c-boron nitride, oxygen–hydrogen defect pair (O_N–Hᵢ), charge +1, spin 1/2, about C3v symmetry, nucleus: B with 1 H at 1.22 Å and 3 N at 1.51 Å, 1.22 Å from the atom with the most spin; hybrid DFT (HSE06) (remark: this charge is never the stable one; in a test radical the isotropic part was over 25% off the all-electron value); isotropic ¹¹B hyperfine coupling a 65.2 MHz; axial ¹¹B hyperfine coupling b (A∥ = a + 2b) 41.1 MHz